* Tl2CoMnCl6 (space group P-1): r2SCAN+U shifted to the HSE06 gap refractive index at long wavelengths 1.98, electronic permittivity 3.92, refractive index at 589 nm 2.03, birefringence at long wavelengths 0.007, birefringence at 589 nm 0.008, Abbe number 27
* NO2Y3 (space group Pnma): r2SCAN meta-GGA colour CIELAB (L*) 94, colour CIELAB (a*) -3, colour CIELAB (b*) 17, colour CIELAB (C*) 17
* BaCs2F6Hg (space group Fm-3m): r2SCAN meta-GGA r2SCAN gap without the coupling 3.89 eV
* Fe3Ta2Zr (space group P4/mmm): r2SCAN meta-GGA net magnetic moment 0.21 μB per atom